Crystal	Case	Method	Remark	Decadic logarithm of an upper limit on the reaction rate constant in cm³ per molecule per second at 100 °C in the high-pressure limit	Decadic logarithm of an upper limit on the reaction rate constant in cm³ per molecule per second at 200 °C in the high-pressure limit	Decadic logarithm of an upper limit on the reaction rate constant in cm³ per molecule per second at 300 °C in the high-pressure limit	Decadic logarithm of an upper limit on the reaction rate constant in cm³ per molecule per second at 400 °C in the high-pressure limit
gas-phase reaction between Ta(CH3)3Cl2 and SiF2 yielding the insertion product Ta(SiClF2)(CH3)3Cl	-	collision-limit rate theory on ωB97M-V//ωB97X-D3(BJ)	this method missed its lab check on rates; no saddle was found, and the real rate may be far lower; may be far slower at low pressure	-9.5	-9.5	-9.5	-9.8
HfH3I + AlH3 → HfH4 + AlH2I (gas-phase ligand exchange)	-	collision-limit rate theory on r²SCAN-D4//ωB97X-D3(BJ)	not checked against measurements; no saddle was found, and the real rate may be far lower; the pair may be trapped as a complex	-17.2	-15.5	-14.5	-13.7
protonolysis reaction WH3(O)F(g) + H2(g) → WH4(O)(g) + HF(g)	-	collision-limit rate theory on ωB97M-V//ωB97X-D3(BJ)	this method missed its lab check on rates; no saddle was found, and the real rate may be far lower	-33.9	-28.4	-24.8	-22.2
protonolysis reaction CoCl2(g) + CH3OH(g) → Co(CH3O)Cl(g) + HCl(g)	-	collision-limit rate theory on PW6B95-D3(BJ)//ωB97X-D3(BJ)	the same calculation in ωB97M-V missed its lab check on rates; no saddle was found, and the real rate may be far lower	-17.1	-15.3	-14.1	-13.2
gas-phase reaction between Ga(CH3)3 and GeH2 yielding the insertion product Ga(GeH2CH3)(CH3)2	-	collision theory for hard spheres 5 Å across	not checked against measurements; no saddle was found, and the real rate may be far lower; may be far slower at low pressure	-9.5	-9.4	-9.4	-9.4
Zr(CH3)2F2 + Al(CH3)3 → Zr(CH3)3F + Al(CH3)2F (gas-phase ligand exchange)	-	collision-limit rate theory on r²SCAN-D4//ωB97X-D3(BJ)	not checked against measurements; no saddle was found, and the real rate may be far lower	-13.8	-12.8	-12.0	-11.5
HfH2I2 + SiH4 → HfH3I + SiH3I (gas-phase ligand exchange)	-	collision-limit rate theory on PW6B95-D3(BJ)//ωB97X-D3(BJ)	not checked against measurements; no saddle was found, and the real rate may be far lower; a second search found a slower path, over a saddle	-27.0	-23.0	-20.5	-18.6
the gas-phase ligand exchange Hf(C2H5)F3 + Zn(C2H5)2 → Hf(C2H5)2F2 + Zn(C2H5)F	-	collision-limit rate theory on PW6B95-D3(BJ)//ωB97X-D3(BJ)	not checked against measurements; no saddle was found, and the real rate may be far lower	-24.9	-21.7	-19.5	-18.0
gas-phase oxidative addition of SiHCl3 to RhCl(CO)2 to form RhH(SiCl3)Cl(CO)2	-	collision-limit rate theory on PW6B95-D3(BJ)//ωB97X-D3(BJ)	the same calculation in ωB97M-V missed its lab check on rates; no saddle was found, and the real rate may be far lower; may be far slower at low pressure	-9.6	-9.6	-9.5	-9.6
the gas-phase protolysis CoCl2 + CH3CH(CH3)OH → Co(CH3CH(CH3)O)Cl + HCl	-	collision-limit rate theory on r²SCAN-D4//ωB97X-D3(BJ)	the same calculation in ωB97M-V missed its lab check on rates; no saddle was found, and the real rate may be far lower	-15.9	-14.5	-13.7	-13.1
gas-phase abstraction reaction of Br atoms with SiH3N(CH3)2 to give SiH2N(CH3)2 and HBr	-	collision-limit rate theory on PW6B95-D3(BJ)//ωB97X-D3(BJ)	no saddle was found, and the real rate may be far lower	-9.5	-9.4	-9.4	-9.4
the gas-phase ligand exchange Ta((CH3)3CN)(N(CH3)2)3 + AlH(CH3)2 → TaH((CH3)3CN)(N(CH3)2)2 + Al(N(CH3)2)(CH3)2	-	collision-limit rate theory on r²SCAN-D4//ωB97X-D3(BJ)	not checked against measurements; no saddle was found, and the real rate may be far lower; the pair may be trapped as a complex	-9.5	-9.5	-9.4	-9.4
the gas-phase protolysis Cu(P(CH3)3)(acac) + HCOOH → Cu(P(CH3)3)(HCOO) + Hacac	Hacac: acetylacetone (enol), acac: acetylacetonate	collision-limit rate theory on PW6B95-D3(BJ)//ωB97X-D3(BJ)	the same calculation in ωB97M-V missed its lab check on rates; no saddle was found, and the real rate may be far lower	-9.7	-9.5	-9.5	-9.4
protonolysis reaction HfH3F(g) + H2(g) → HfH4(g) + HF(g)	-	collision-limit rate theory on r²SCAN-D4//ωB97X-D3(BJ)	the same calculation in ωB97M-V missed its lab check on rates; no saddle was found, and the real rate may be far lower	-44.5	-36.9	-32.0	-28.6
protolytic cleavage of a ligand from InF3 by (CH3)2NNH2 yielding In(CH3N(CH3)NH)F2 and HF in the gas phase	-	collision-limit rate theory on ωB97M-V//ωB97X-D3(BJ)	this method missed its lab check on rates; no saddle was found, and the real rate may be far lower; the pair may be trapped as a complex	-12.4	-12.0	-11.7	-11.5
protonolysis reaction CoCl2(g) + H2O2(g) → Co(OOH)Cl(g) + HCl(g)	-	collision-limit rate theory on r²SCAN-D4//ωB97X-D3(BJ)	the same calculation in ωB97M-V missed its lab check on rates; no saddle was found, and the real rate may be far lower	-13.9	-12.8	-12.0	-11.5
abstraction MoOCl4(g) + GeH3(g) → MoOCl3(g) + GeH3Cl(g)	-	collision theory for hard spheres 5 Å across	not checked against measurements; no saddle was found, and the real rate may be far lower	-9.5	-9.5	-9.4	-9.4
gas-phase protolysis Ir(acac)(CO)2 + CH3CH(CH3)OH → Ir(CH3CH(CH3)O)(CO)2 + Hacac	Hacac: acetylacetone (enol), acac: acetylacetonate	collision-limit rate theory on r²SCAN-D4//ωB97X-D3(BJ)	the same calculation in ωB97M-V missed its lab check on rates; no saddle was found, and the real rate may be far lower	-25.6	-21.9	-19.5	-17.7
the gas-phase ligand exchange ScCl3 + In(CH3)3 → Sc(CH3)Cl2 + In(CH3)2Cl	-	collision-limit rate theory on CCSD(T)//ωB97X-D3(BJ)	not checked against measurements; no saddle was found, and the real rate may be far lower; the pair may be trapped as a complex	-17.1	-15.3	-14.1	-13.3
the gas-phase ligand exchange TiH2Br2 + SiH4 → TiH3Br + SiH3Br	-	collision-limit rate theory on r²SCAN-D4//ωB97X-D3(BJ)	not checked against measurements; no saddle was found, and the real rate may be far lower; the pair may lose H2 instead	-27.7	-23.6	-21.0	-19.1
gas-phase abstraction reaction of Br atoms with SiH(CH3)3 to give SiH(CH2)(CH3)2 and HBr	-	collision-limit rate theory on CCSD(T)//ωB97X-D3(BJ)	this method's rates of abstraction were about tenfold off measurements; no saddle was found, and the real rate may be far lower; a second search found a slower path, over a saddle	-15.2	-13.5	-12.4	-11.6
abstraction TiI4(g) + GeH3(g) → TiI3(g) + GeH3I(g)	-	collision theory for hard spheres 5 Å across	not checked against measurements; no saddle was found, and the real rate may be far lower	-9.6	-9.5	-9.5	-9.4
gas-phase ligand exchange Ti(N(CH3)2)2Cl2 + AlCl3 → Ti(N(CH3)2)Cl3 + Al(N(CH3)2)Cl2	-	collision-limit rate theory on ωB97M-V//ωB97X-D3(BJ)	not checked against measurements; no saddle was found, and the real rate may be far lower; the pair may be trapped as a complex	-10.1	-10.0	-9.9	-9.8
CuI + BCl3 → CuCl + BCl2I (gas-phase ligand exchange)	-	collision-limit rate theory on PW6B95-D3(BJ)//ωB97X-D3(BJ)	not checked against measurements; no saddle was found, and the real rate may be far lower	-19.2	-17.0	-15.6	-14.5
gas-phase insertion Mo((CH3)3CN)2Cl2 + SiF2 → Mo((CH3)3CN)2(SiClF2)Cl	-	collision theory for hard spheres 5 Å across	not checked against measurements; no saddle was found, and the real rate may be far lower; may be far slower at low pressure	-9.5	-9.5	-9.4	-9.4
the gas-phase abstraction Al(N(CH3)2)3 + Br → Al(CH3NCH2)(N(CH3)2)2 + HBr	-	collision-limit rate theory on PBE0-D3(BJ)//ωB97X-D3(BJ)	no saddle was found, and the real rate may be far lower; the pair may be trapped as a complex	-9.5	-9.5	-9.4	-9.4
gas-phase oxidative addition of GeH4 to PtCl2(CO) to form PtH(GeH3)Cl2(CO)	-	collision theory for hard spheres 5 Å across	not checked against measurements; no saddle was found, and the real rate may be far lower; part of the path wasn't followed, so the barrier may be higher; one step's saddle wasn't found in DFT; may be far slower at low pressure	-9.5	-9.5	-9.5	-9.4
ScBr3 + SiH(CH3)3 → ScHBr2 + SiBr(CH3)3 (gas-phase ligand exchange)	-	collision-limit rate theory on CCSD(T)//ωB97X-D3(BJ)	not checked against measurements; no saddle was found, and the real rate may be far lower	-25.2	-21.6	-19.3	-17.6
the gas-phase protolysis MoO(NH2)Cl3 + NH3 → MoO(NH2)2Cl2 + HCl	-	collision-limit rate theory on PW6B95-D3(BJ)//ωB97X-D3(BJ)	the same calculation in ωB97M-V missed its lab check on rates; no saddle was found, and the real rate may be far lower; a second search found a slower path, over a saddle	-13.3	-12.6	-12.1	-11.7
V(N(CH3)2)4 + OH → V(CH3NCH2)(N(CH3)2)3 + H2O in the gas phase	-	collision theory for hard spheres 5 Å across	not checked against measurements; no saddle was found, and the real rate may be far lower	-9.3	-9.2	-9.2	-9.1
gas-phase ligand-exchange reaction YCl3 + SiH3N(CH3)2 → Y(N(CH3)2)Cl2 + SiH3Cl	-	collision-limit rate theory on CCSD(T)//ωB97X-D3(BJ)	not checked against measurements; no saddle was found, and the real rate may be far lower; the pair may be trapped as a complex	-18.9	-17.0	-15.8	-14.9
protonolysis reaction SnCl2(g) + CH3CH2OH(g) → Sn(CH3CH2O)Cl(g) + HCl(g)	-	collision-limit rate theory on PW6B95-D3(BJ)//ωB97X-D3(BJ)	the same calculation in ωB97M-V missed its lab check on rates; no saddle was found, and the real rate may be far lower	-17.6	-16.1	-15.1	-14.4